DFT results

hydroxylated α-cristobalite SiO₂(101) (single silanols, 4.9 OH/nm²), C atom (in C7H11HfN; bonded to 3 H and N; one of 2 alike) of the adsorbed product of the step O-Hf(C5H5)(NMe2)2* + H → O-Hf(C5H5)(NMe2)* + HNMe2 (earlier: HfCp(NMe2)3 binds at O-H and loses NMe2 as HNMe2), adsorbed at a surface density of 0.61 × 10¹⁴ per cm² by r2SCAN ΔSCF on r2SCAN+rVV10 geometries (remark: not checked against measurements; the product may have lower forms) → carbon 1s binding energy relative to that of C bonded to 3 H and one N in cyclopentadienyl tris(dimethylamino)hafnium vapour -0.33 eV, C 1s core-level shift in the initial-state approximation, referenced to C bonded to 3 H and N in gaseous tris(dimethylamido)cyclopentadienylhafnium 0.23 eV, C 1s binding energy shift due to final-state effects (reference: C attached to 3 H and one N in an isolated CpHf(NMe2)3 molecule) -0.56 eV
Mo(110), with half a layer of O in threefold hollows (2×1), C atom (bonded to H and 2 C) of intact adsorbed hexafluoroacetylacetone (enol), coverage 0.89 per nm² by PBEsol ΔSCF on r2SCAN+rVV10 geometries (remark: not checked against measurements; at best metastable, as a reacted form is lower) → core-level C 1s binding-energy shift (relative to C bonded to H and 2 C in gaseous Hhfac, after adding the adsorbate-free surface's work function) -2.36 eV
bare Ru(0001), C atom (bonded to 2 H, N and C; one of 2 alike) of intact adsorbed trimethyl(pyrrolidino)silane, coverage 0.99 per nm² by PBEsol ΔSCF on r2SCAN+rVV10 geometries (remark: not checked against measurements) → core-level C 1s binding-energy shift (relative to C bonded to 2 H, N and C in gaseous SiMe3(NC4H8), after adding the adsorbate-free surface's work function) -0.38 eV
clean (1̄11)-oriented monoclinic HfO₂ surface, C atom (bonded to 3 H and N; one of 4 alike) of intact adsorbed Hf(NEtMe)4, adsorbed at a surface density of 0.76 × 10¹⁴ per cm² by HSE06 ΔSCF on r2SCAN+rVV10 geometries (remark: not checked against measurements) → XPS chemical shift of C 1s referenced to C bonded to 3 H and one N in TEMAHf vapor -0.68 eV
pristine α-Al₂O₃(0001), C atom (bonded to 3 H and C; C-C 1.49 Å) of intact adsorbed acetone, adsorbed at a surface density of 0.73 × 10¹⁴ per cm² by HSE06 ΔSCF on r2SCAN+rVV10 geometries (remark: not checked against measurements; less sure, as electrons probably drifted into a level that the hole pulls down) → core-level C 1s binding-energy shift (relative to C bonded to 3 H and C in gaseous acetone) 0.72 eV